{"compound": "monoclinic Ge2 K1 O6 Sc1", "space_group": "C2/c, no. 15", "method": "Boltzmann equation in the hybrid HSE06", "HSE06 BTE fraction of phonon thermal conductivity arising from intermode tunneling at 300 K [%]": 8.00, "κL anisotropy (max/min) at 300 K from the HSE06 phonon BTE": 1.22, "lattice contribution to the thermal conductivity at 300 K, minimized over direction (Boltzmann equation, HSE06 hybrid functional) [W/(m·K)]": 4.91, "average fractional linewidth Γ/ω at T = 300 K from the HSE06 phonon BTE [%]": 1.60, "average lattice thermal conductivity at 300 K (HSE06) [W/(m·K)]": 5.32}
{"compound": "rhombohedral Ag1 O2 Tb1", "space_group": "R-3m, no. 166", "method": "Boltzmann equation in the hybrid HSE06", "HSE06 BTE fraction of phonon thermal conductivity arising from intermode tunneling at 300 K [%]": 0.55, "κL anisotropy (max/min) at 300 K from the HSE06 phonon BTE": 1.46, "lattice contribution to the thermal conductivity at 300 K, minimized over direction (Boltzmann equation, HSE06 hybrid functional) [W/(m·K)]": 15.10, "average fractional linewidth Γ/ω at T = 300 K from the HSE06 phonon BTE [%]": 1.32, "average lattice thermal conductivity at 300 K (HSE06) [W/(m·K)]": 17.4}